DFT results

GaAl3As4 (P-43m) | G0W0@r2SCAN, with spin-orbit coupling where it matters, at 300 K | density-of-states mass of the holes by G0W0 0.85 mₑ